DFT-r2SCAN predicts that a dangling bond on an O atom bonded to one Si, near the interface between SiO2 and Si(110), model 2 (3.6 Å into the a-SiO2 from interface 2) (remark: one site in one model; shallow levels aren't counted; a metastable neutral radical may be missing) has a Fermi-level-independent charge state within the band gap of Si of -1 e.